When MgB16N16 (space group P3m1) is calculated with DFT-r2SCAN, the heat of formation is -1.20 eV atom⁻¹.

We ran DFT-r2SCAN on a neutral Cd vacancy in BeCdSi2As4 (space group I-4) (Cd-rich) and found that its E_f is 2.46 eV.

We ran DFT-HSE06 on Zn4Mn3Ti3O16 (space group R32) and found that its volume is 10.9 Å3/atom.

We ran DFT-r2SCAN on MgBeC (space group P4/nmm) and found that its volume is 9.1 Å3/atom.

When Sr5Bi3 (space group P6_3/mcm) is calculated with DFT-r2SCAN, the volume is 38.6 Å3/atom.

We ran DFT-r2SCAN on tetragonal MnFeAs (space group P4/nmm) and found that its shear modulus μ is 52 GPa and its tensile modulus is 132 GPa.

We ran r²SCAN+U on NiAl2O4 (space group P4122) and found that its K0 is 228 GPa.

We ran DFT-PBEsol on Ni6Sn2C (space group Fm-3m) and found that its net spin moment is 0.00 μ_B/atom.

When CaO (space group P6_3/mmc) is calculated with DFT-r2SCAN, the theoretical density is 3.36 g/cm3, the decomposition energy ΔEd (compound minus competing phases) is 165 meV atom⁻¹ and the cohesive energy Ec is 5.52 eV atom⁻¹. In experiments on CaO (Fm-3m), the cohesive energy is 5.43 eV per atom. In experiments on CaO (lime, cubic, Fm-3m), the density is 3.32 g/cm³.

When the (10-1) surface of TiVP4 (space group Cm) is calculated with DFT-r2SCAN, the surface formation energy is 1.11 J/m².

When CuNiP2O7 (space group C2) is calculated with r²SCAN+U, the K0 is 135 GPa.

We ran DFT-r2SCAN on Ce3O (space group P4/nmm) and found that its largest local moment is 0.69 μB, its magnetisation μ0M is 0.00 T and its magnitude of the spin polarization at the Fermi level is 0.00 %.

When the (110) surface of Rh2ZnGa (space group Fm-3m) is calculated with DFT-r2SCAN, the surface formation energy is 1.88 J/m².

We ran DFT-r2SCAN on the (101) surface of Nb10ZnAl4 (space group P4_2/mnm) and found that its surface formation energy is 2.34 J/m².

We ran DFT-r2SCAN on MgZnSnO4 (space group Imma) and found that its K0 is 155 GPa.

When Ti6O11 (space group C2/m) is calculated with DFT-r2SCAN, the area-averaged γ of the equilibrium crystal shape (ECS) is 0.80 J/m², the fractional area of the dominant set of symmetry-equivalent faces on the Wulff polyhedron is 38 %, the particle flatness (Wulff model) is 1.1, the elongation of the crystal's equilibrium form is 1.13, the ECS sphericity is 0.86 and the energy of formation of a 5 nm nanocrystal is -3.187 eV atom⁻¹.